Computed values

At the r²SCAN level, the intermetallic ZrMo2Al4 (101) surface (I4/mmm) shows a specific surface energy of 1.88 J/m2.